formula  system  method  remark  ¹¹⁵In quadrupolar coupling constant C_Q [MHz]
amorphous In-Zn-O with In:Zn = 1:5  In atom (bonded to 5 O; to 4 O without the defect; 3.64 Å from the defect) at an O vacancy holding two H (charge +2; as one H on metal and a hydroxyl; the missing O was bonded to 2 In and 2 Zn; nearest metals Zn at 1.8 Å, In at 2.4 Å, In at 2.4 Å, Zn at 2.8 Å and Zn at 3.6 Å)  HSE06 on r2SCAN geometries  such values missed their lab check, which had only other elements; a learned potential made the glass  -244